[r2SCAN meta-GGA] Ba2Pt5Si (space group I4mm): mean Bader basin volume (Ba) = 24.9 Å³, mean Bader basin volume (Pt) = 24.7 Å³, mean Bader basin volume (Si) = 9.0 Å³
[r2SCAN+rVV10] C12H18Cl4N2 (space group P-1): mean Bader basin volume (C) = 9.3 Å³, mean Bader basin volume (H) = 6.2 Å³, mean Bader basin volume (N) = 11.1 Å³, mean Bader basin volume (Cl) = 31.0 Å³
[r2SCAN+rVV10] Sr3CaPo4 (space group Cmmm): mean Bader basin volume (Sr) = 21.1 Å³, mean Bader basin volume (Ca) = 16.0 Å³, mean Bader basin volume (Po) = 56.6 Å³
[r2SCAN+rVV10] KCuGa2Cl8 (space group P-3): mean Bader basin volume (K) = 23.1 Å³, mean Bader basin volume (Cu) = 12.0 Å³, mean Bader basin volume (Ga) = 11.0 Å³, mean Bader basin volume (Cl) = 29.4 Å³
[r2SCAN meta-GGA] Ca5Ta4O15 (space group P-3c1): mean Bader basin volume (Ca) = 11.7 Å³, mean Bader basin volume (Ta) = 9.1 Å³, mean Bader basin volume (O) = 13.5 Å³
[r2SCAN meta-GGA] Na2YIO6 (space group P2_1/c): mean Bader basin volume (Na) = 8.3 Å³, mean Bader basin volume (Y) = 12.3 Å³, mean Bader basin volume (I) = 8.2 Å³, mean Bader basin volume (O) = 14.8 Å³
[r2SCAN meta-GGA] La3Ag2Ga (space group P4/mmm): mean Bader basin volume (La) = 25.0 Å³, mean Bader basin volume (Ag) = 30.2 Å³, mean Bader basin volume (Ga) = 29.3 Å³
[r2SCAN meta-GGA] Ca3La2Y2 (space group Cmmm): mean Bader basin volume (Ca) = 27.2 Å³, mean Bader basin volume (La) = 42.9 Å³, mean Bader basin volume (Y) = 52.0 Å³
[r2SCAN meta-GGA] ScTi2AuN (space group P4/mmm): mean Bader basin volume (Sc) = 9.9 Å³, mean Bader basin volume (Ti) = 10.6 Å³, mean Bader basin volume (Au) = 30.9 Å³, mean Bader basin volume (N) = 12.1 Å³
[r2SCAN+rVV10] Ba3EuBr4F4 (space group P4mm): mean Bader basin volume (Ba) = 24.0 Å³, mean Bader basin volume (Eu) = 19.7 Å³, mean Bader basin volume (Br) = 35.0 Å³, mean Bader basin volume (F) = 13.9 Å³
[r2SCAN+U+rVV10] Cs3MnCl5 (space group I4/mcm): mean Bader basin volume (Cs) = 37.5 Å³, mean Bader basin volume (Mn) = 13.8 Å³, mean Bader basin volume (Cl) = 35.5 Å³
[r2SCAN meta-GGA] Sr2Zn2AsP2 (space group C2/m): mean Bader basin volume (Sr) = 18.9 Å³, mean Bader basin volume (Zn) = 14.9 Å³, mean Bader basin volume (As) = 32.0 Å³, mean Bader basin volume (P) = 29.5 Å³
[r2SCAN meta-GGA] Y2PtCu (space group Pmn2_1): mean Bader basin volume (Y) = 16.4 Å³, mean Bader basin volume (Pt) = 31.8 Å³, mean Bader basin volume (Cu) = 22.7 Å³
[r2SCAN+U] Rb2NaMnF6 (space group I4/mmm): mean Bader basin volume (Rb) = 23.5 Å³, mean Bader basin volume (Na) = 7.8 Å³, mean Bader basin volume (Mn) = 7.4 Å³, mean Bader basin volume (F) = 14.7 Å³
[r2SCAN meta-GGA] Zr3GeAs2 (space group Immm): mean Bader basin volume (Zr) = 14.6 Å³, mean Bader basin volume (Ge) = 25.9 Å³, mean Bader basin volume (As) = 26.2 Å³
[r2SCAN meta-GGA] Y3Co2Ag (space group P4/mmm): mean Bader basin volume (Y) = 16.4 Å³, mean Bader basin volume (Co) = 24.1 Å³, mean Bader basin volume (Ag) = 28.4 Å³
[r2SCAN+U] Sr2Mn2O5 (space group Ima2): mean Bader basin volume (Sr) = 15.8 Å³, mean Bader basin volume (Mn) = 9.5 Å³, mean Bader basin volume (O) = 14.0 Å³
[r2SCAN+rVV10] C4H17N2O12P3Zn2 (space group Pc): mean Bader basin volume (N) = 11.5 Å³, mean Bader basin volume (H) = 4.2 Å³, mean Bader basin volume (Zn) = 10.8 Å³, mean Bader basin volume (C) = 8.5 Å³, mean Bader basin volume (P) = 2.8 Å³, mean Bader basin volume (O) = 16.6 Å³
[r2SCAN meta-GGA] LaYMgZn (space group F-43m): mean Bader basin volume (La) = 28.4 Å³, mean Bader basin volume (Y) = 21.6 Å³, mean Bader basin volume (Mg) = 25.2 Å³, mean Bader basin volume (Zn) = 32.2 Å³
[r2SCAN meta-GGA] La4MgCo (space group F-43m): mean Bader basin volume (La) = 30.7 Å³, mean Bader basin volume (Mg) = 28.9 Å³, mean Bader basin volume (Co) = 25.1 Å³
[r2SCAN meta-GGA] SrSn2Ge2 (space group P-3m1): mean Bader basin volume (Sr) = 20.7 Å³, mean Bader basin volume (Sn) = 29.9 Å³, mean Bader basin volume (Ge) = 30.1 Å³
[r2SCAN meta-GGA] LiSr2(CN2)I3 (space group Fd-3m): mean Bader basin volume (Li) = 4.0 Å³, mean Bader basin volume (Sr) = 19.3 Å³, mean Bader basin volume (C) = 6.5 Å³, mean Bader basin volume (N) = 18.0 Å³, mean Bader basin volume (I) = 46.6 Å³
[r2SCAN+rVV10] C6H16Cl2GeP2 (space group C2/c): mean Bader basin volume (Ge) = 23.6 Å³, mean Bader basin volume (C) = 11.9 Å³, mean Bader basin volume (P) = 11.2 Å³, mean Bader basin volume (H) = 6.2 Å³, mean Bader basin volume (Cl) = 32.8 Å³
[r2SCAN meta-GGA] Pd8PtAl2 (space group C2/m): mean Bader basin volume (Pd) = 16.1 Å³, mean Bader basin volume (Pt) = 19.0 Å³, mean Bader basin volume (Al) = 6.6 Å³
[r2SCAN meta-GGA] Hf4NiGe (space group I422): mean Bader basin volume (Hf) = 18.1 Å³, mean Bader basin volume (Ni) = 18.0 Å³, mean Bader basin volume (Ge) = 21.2 Å³
[r2SCAN+rVV10] RbY5Po8 (space group C2/m): mean Bader basin volume (Rb) = 35.4 Å³, mean Bader basin volume (Y) = 17.2 Å³, mean Bader basin volume (Po) = 52.3 Å³
[r2SCAN meta-GGA] Ir2SnSi (space group Pmmn): mean Bader basin volume (Ir) = 20.6 Å³, mean Bader basin volume (Sn) = 17.5 Å³, mean Bader basin volume (Si) = 8.4 Å³
[r2SCAN meta-GGA] YbNi4Ga (space group Cmmm): mean Bader basin volume (Yb) = 14.6 Å³, mean Bader basin volume (Ni) = 13.4 Å³, mean Bader basin volume (Ga) = 13.9 Å³
[r2SCAN+rVV10] C10H13Cl3S2Se (space group P-1): mean Bader basin volume (C) = 10.3 Å³, mean Bader basin volume (H) = 6.3 Å³, mean Bader basin volume (Se) = 23.7 Å³, mean Bader basin volume (S) = 22.1 Å³, mean Bader basin volume (Cl) = 31.2 Å³
[r2SCAN meta-GGA] ScHfRhPd (space group F-43m): mean Bader basin volume (Sc) = 10.3 Å³, mean Bader basin volume (Hf) = 14.1 Å³, mean Bader basin volume (Rh) = 23.6 Å³, mean Bader basin volume (Pd) = 21.9 Å³
[r2SCAN meta-GGA] AuSnSe2 (space group R-3m): mean Bader basin volume (Au) = 21.6 Å³, mean Bader basin volume (Sn) = 20.7 Å³, mean Bader basin volume (Se) = 24.4 Å³
[r2SCAN meta-GGA] Ni6GaGe (space group Fm-3m): mean Bader basin volume (Ni) = 10.9 Å³, mean Bader basin volume (Ga) = 10.9 Å³, mean Bader basin volume (Ge) = 12.3 Å³